DFT results

| compound | space group | functional | volume [A^3/atom] |
|---|---|---|---|
| NaLi4Pt2Bi2 | P3m1 | r²SCAN | 18 |